Calculated properties

compound, space group, case, method, remark, result, experiment
MnPd4, I4/m, -, r²SCAN+SOC, not the ground state, electronic density of states near the Fermi level (within about 0.2 eV) 0.777 states/eV per atom; largest single-site spin moment (m_max) 4.207 Bohr magnetons; magnitude of the largest atomic orbital magnetic moment 0.022 Bohr magnetons, -
Cu2InGaTe4, I-42m, "Zn substituting for Ga, 1 in 4", HSE06, doubtful: it includes the strain energy of another functional's geometry, substitutional energy 0.44 eV, -
Al2B3N5, I-4m2, -, TASK, -, computed widest band gap in the vicinity of the Fermi level 3.554 eV; computed E_gap (HOMO-LUMO) 3.554 eV, -
Bi2Sb4SeTe8, C2/m, "sheet, 1 layer", SevenNet-0+D3(BJ) (machine-learned potential), -, cleaving energy 0.41 J/m^2, -
CsSrBiBr6, P312, "(11-20) surface, 7.6 Å film", PBEsol, -, average distance from each atom to its closest neighbor 2.934 angstrom; slab thickness between the outermost nuclei 7.119 angstrom; minimum distance between any two atoms 2.691 angstrom, -
Sc3InS6, R3, -, r²SCAN+rVV10, doubtful: it includes the strain energy of another functional's geometry, formation energy per atom -1.87 eV per atom, -
CaInVF6, P312, -, MS-PBEl, -, largest single-site spin moment (m_max) 1.909 Bohr magnetons, -
Ti5C3Si2, R-3m, "W substituting for Ti (site 1 of 3), 1 in 20", PBEsol, -, substitutional energy 1.01 eV, -
YAgS2, P2/m, "(100) surface, 6.5 Å film", r²SCAN+SOC, doubtful: it includes the strain energy of another functional's geometry, γ_surf 0.41 J/m^2, -
Cd4S3Te, P-4m2, "Vac_Cd[0] center (next to 2 S and 2 Te), supercell size: 32 atoms, reference: pure elements", LDA, doubtful: it includes the strain energy of another functional's geometry, E_form 2.83 eV, -
CuMoO4-III, -, "Ru_Cu center, 1 of 4 replaced", HSE06, not the ground state, M_tot per cell 3 Bohr magnetons; largest single-site spin moment (m_max) 0.701 Bohr magnetons, -
Mg3Y4Ru2, P2/m, "(110) surface, 13.6 Å film", AM05, doubtful: it includes the strain energy of another functional's geometry, γ_surf 1.33 J/m^2, -
MgAcReO6, P312, "Re_i[0] center, periodic cell with 27 atoms", HSE06, doubtful, computed widest band gap in the vicinity of the Fermi level 1.274 eV, -
Ti6Pt7Al16, Fm-3m, "Au substituting for Pt (site 1 of 2), 1 in 7", optB86b-vdW, -, electronic density of states near the Fermi level (within about 0.4 eV) 0.351 states/eV per atom, -
TiCoSn, Pnma, "(010)-oriented surface, d_slab = 8.1 Å", PBEsol, -, electronic density of states near the Fermi level (within about 0.2 eV) 0.982 states/eV per atom, -
Ga4AlAs4Sb, R3m, "(11-20)-oriented surface, d_slab = 6.1 Å", r2SCAN, -, γ_surf 0.71 J/m^2, -
Ru7Co3, P-6m2, -, r²SCAN-L, -, electronic density of states near the Fermi level (within about 0.4 eV) 0.976 states/eV per atom; spin polarization P close to the Fermi level -8.31 %; largest single-site spin moment (m_max) 1.349 Bohr magnetons, -
Mg2Cd2ZnS5, Imm2, -, HSE06, -, formation energy per atom -1.13 eV per atom, -
La3Cu, P4/mmm, "(110)-oriented surface, d_slab = 7.7 Å", PBEsol, -, vacuum work function 2.93 eV, -
MgV2O6, C2/c, "In substituting for Mg, 1 in 4", PBEsol, -, substitutional energy 3.28 eV, -
Mg2La3C, P2/m, -, PBEsol, -, atomic volume 27.0 Å³ per atom, -
tetradymite-type Sb2SeTe2, R-3m, "Li substituting for Sb, 1 in 14", HSE06, doubtful: it includes the strain energy of another functional's geometry, substitutional energy -0.76 eV, -
WPt, Amm2, -, r2SCAN, -, cell parameter a 4.488 angstrom; b-axis lattice constant 8.471 angstrom; c-axis length 4.845 angstrom, -
MgCd2ZnS4, R3m, "(11-20) surface, 8.0 Å film", HISS, -, computed electronic band gap 3.63 eV, -
Pd3NiSb8, R-3, "(0001) surface, 7.4 Å film", OFR2, doubtful: it includes the strain energy of another functional's geometry, γ_surf 1.05 J/m^2, -
Nb4Mo8IrRh3, Cm, -, r²SCAN+SOC, doubtful: it includes the strain energy of another functional's geometry, ΔH_mix relative to NbMo2Ir (Ama2) and NbMo2Rh (Ama2) -0.963 meV/atom, -
anatase TiO2, I41/amd, "Pd substituting for Ti, 10% Pd", r²SCAN+rVV10+SOC, -, computed widest band gap in the vicinity of the Fermi level 1.946 eV; computed E_gap (HOMO-LUMO) 1.946 eV, "undoped TiO2 (anatase, I41/amd): band gap 3.2 eV (bulk)"
TaNi5, C2/m, -, MACE-MPA-0 (machine-learned potential), -, lowest zone-center optical phonon frequency (negative if imaginary) 119.0 cm^-1, -
Pb4Se3Te, P4/mmm, "(110)-oriented surface, d_slab = 15.5 Å", HSE06, -, computed electronic band gap 1.01 eV, -
Mg3NiO4, Pm-3m, "Pd_Ni center, 1 of 8 replaced", optPBE-vdW, -, M_tot per cell 0.000 Bohr magnetons; largest single-site spin moment (m_max) 1.274 Bohr magnetons, -
LaNi2SnP, P4/nmm, -, vdW-DF-cx, -, electronic density of states near the Fermi level (within about 0.2 eV) 0.622 states/eV per atom, -
Cr2Ru, Fd-3m, "Cr_Ru[0] center, periodic cell with 24 atoms", WC, -, electronic density of states near the Fermi level (within about 0.4 eV) 0.939 states/eV per atom, -